Calculated properties

Formula, Space group, System, Method, Remark, Surface energy [J/m²]
NiCu8, I4/mmm, "(001) surface, 7.1 Å film", r2SCAN meta-GGA, -, 1.86
CaMgPd, Pnma, "(100) surface, 14.5 Å film", r2SCAN meta-GGA, -, 1.06
Ca2MgSe3(100) surface, No. 71, film 4.0 angstroms in thickness, r2SCAN meta-GGA, -, 0.65
TiPd2In(11-20) surface, No. 194, film 8.7 angstroms in thickness, DFT-LDA, doubtful: it includes the strain energy of another functional's geometry, 1.87
MgGa3, Pm-3m, "(111) surface, 9.5 Å film", DFT (PBEsol), doubtful, 0.62
TiRh2Al(100) surface, No. 139, film 6.2 angstroms in thickness, HSE06 hybrid DFT, doubtful: it includes the strain energy of another functional's geometry, 2.48
Sr5AgZn4(110) surface, No. 123, film 5.4 angstroms in thickness, N12, doubtful: it includes the strain energy of another functional's geometry, 0.54
YHf2N3(11-20) surface, No. 164, film 9.7 angstroms in thickness, PET-OMAD-S (machine-learned potential), -, 2.63
Pd4P(110) surface, No. 88, film 5.4 angstroms in thickness, MACE-MPA-0 (machine-learned potential), -, 1.19
Bi3GaO6(001) surface, No. 14, film 16.2 angstroms in thickness, DFT (PBEsol), "doubtful: the cells may differ in a second way, such as a distortion that only some of them made, so their differences needn't come from the stated change", 0.76
Si3CGe2(11-20) surface, No. 156, film 5.5 angstroms in thickness, DFT-LDA, doubtful: it includes the strain energy of another functional's geometry, 0.91
L12 MgPt3(111) surface, -, film 4.5 angstroms in thickness, r2SCAN meta-GGA, -, 1.67